r2SCAN+rVV10 predicts that I41/amd ThCl4(100) on Fm-3m Li2Se(111) has a work of separation W$_{sep}$ of 0.122 J m-2, a minimum distance across the interface d$_{min}$ of 2.55 angstrom and an interface dipole potential step ΔV of -0.0429 eV.
r2SCAN+rVV10 predicts that face-centered cubic Au(100)/hexagonal CuAlO$_{2}$(10$\bar{1}$0) has a minimum distance across the interface d$_{min}$ of 2.65 angstrom and an interface dipole potential step ΔV of 0.516 eV.
r2SCAN+rVV10 predicts that hexagonal YGa$_{2}$(11$\bar{2}$0)/monoclinic Bi$_{2}$O$_{3}$(10$\bar{1}$) has a minimum distance across the interface d$_{min}$ of 1.93 angstrom and an interface dipole potential step ΔV of 0.523 eV.
r2SCAN+rVV10 with HSE06 band edges gives Cmc21 Ca3Ti2O7(100) on P63mc PbI2(0001) [4H polytype] a valence band offset (film relative to the substrate) of 1.06 eV and a conduction band offset (film relative to the substrate) of 2.89 eV.
r2SCAN+rVV10 gives hexagonal C(0001)/rhombohedral In$_{5}$Cl$_{9}$(11$\bar{2}$0) (remark: this method failed a lab check: work of separation) a work of separation W$_{sep}$ of 0.246 J m-2.
r²SCAN gives the a-SiO$_{2}$/a-HfO$_{2}$ interface with Ca–Nb oxide interlayer (cation ratio 75:25) (remark: a learned potential made the glass) a ΔV$_{T}$ of -0.777 V, an increase in total thickness (Δd) of 2.35 angstrom and an E$_{form}$ per cation w.r.t. crystalline oxide of -0.610 eV.
r2SCAN+rVV10 with HSE06 band edges predicts that a film of hexagonal Al$_{5}$C$_{3}$N(0001) on tetragonal NbO$_{2}$(100) has a valence band offset (film relative to the substrate) of 0.248 eV and a conduction band offset (film relative to the substrate) of 1.03 eV.
r²SCAN predicts that Er on an AlGaSb$_{2}$(110) substrate has an interface energy of -1.83 J m-2.
r2SCAN+rVV10 with HSE06 band edges predicts that NaCl-type InTe(111)/hexagonal BaAgP(11$\bar{2}$0), coincidence cell 3 (remark: this method failed a lab check: a barrier's change between two metals on one substrate) has a Schottky barrier Φ$_{n}$ of 0.434 eV and a Schottky barrier Φ$_{p}$ of 0.300 eV.
r²SCAN predicts that NiHf$_{3}$C in Cmcm has an area of the smallest cell lattice-matched to 4H-SiC(0001) to within 2% of 205 Å² and a misfit strain for the best simple match to 4H-SiC(0001) of 10.1 %.
r2SCAN+rVV10 predicts that wurtz-stannite Cu$_{2}$MgSiSe$_{4}$(010)/monoclinic BiVO$_{4}$(11$\bar{1}$) has a work of separation W$_{sep}$ of 0.379 J m-2, a minimum distance across the interface d$_{min}$ of 1.95 angstrom and an interface dipole potential step ΔV of 0.562 eV.
a fit to the RPA's screening (on r2SCAN's bands) predicts that Cd$_{3}$Na$_{2}$F$_{8}$ in R$\bar{3}$m has a range-separation parameter μ of 1.37 Å⁻¹.
dielectric-dependent PBE0 predicts that GaN with an a-Al$_{0.9}$La$_{0.1}$O$_{0.91}$N$_{0.39}$ overlayer (remark: a learned potential made the glass) has a theoretical insulator band gap of 5.17 eV.
r2SCAN+rVV10 with HSE06 band edges predicts that orthorhombic PtSi(011)/orthorhombic TaVO$_{5}$(100) (remark: this method failed a lab check: a barrier's change between two metals on one substrate) has a Schottky barrier Φ$_{n}$ of 0.0102 eV and a Schottky barrier Φ$_{p}$ of 3.49 eV.
r²SCAN gives a-Al$_{2}$O$_{3}$ with a Sn$_{3}$Hf overlayer (remark: a learned potential made the glass) a workfunction of the detached gate metal of 4.29 eV and a work of separation W$_{sep}$ without relaxation of 0.626 J m-2.
r²SCAN gives Cu5Au in Cmmm a mass density of 11.38 g/cm3, an energy above the convex hull of competing phases of 8 meV/atom, an energy of cohesion of 3.84 eV per atom and a DOS at E$_{F}$ of 0.30 per eV per atom.